At the DFT-HSE06 level, the C<sub>Si</sub>–S<sub>Si</sub> center in diamond cubic silicon (charge +1, spin 1/2, about C3v symmetry, nucleus: C with 3 Si at 1.91 Å, part of the defect and with the most spin) (remark: sensitive to the k-mesh) shows an integrated spin magnetization in the atom's Voronoi volume of 0.599 electrons, a local s-channel spin population (PAW-sphere projection) of 0.021 electrons and a N<sub>p</sub>↑ − N<sub>p</sub>↓ in the atom's PAW sphere of 0.299 electrons.